First-principles data

Compound & Space group & System & Functional & Remark & γ$_{surf}$ [J m⁻²] \\
\hline
Al$_{3}$AuRu$_{2}$(1 1 0) surface & P4/mmm, #123 & 6.5 Å film & HSE06 & doubtful: it includes the strain energy of another functional's geometry & 2.0 \\